RhBr3 in C2/m, sheet, 3 layers by LDA → E_vac − E_CBM 4.85 eV